Calculated properties

compound, case, theory, remark, "Ta 4f7/2 BE (vs. E_F, one-point calibration to experiment) [eV]"
distorted form of the adsorbate-free c-TaN(100) surface, "surface Ta atom (bonded to 5 N, and to Si of the adsorbate; 0.5 Å below the adsorbate-free surface's top heavy atom) beside reacted SiI4 (split into I2Si (on Ta) and 2 × I (on Ta)), adsorption density 0.65 nm⁻²", PBEsol ΔSCF on r²SCAN+rVV10 geometries, "its lab check passed, but had no case like this; the thin slab distorts; the surface is metastable, as it has a lower form; the slab is probably too thin, so it may be 0.4 eV off; its calibration, in a metal, may not carry over; other products may be lower", 23.40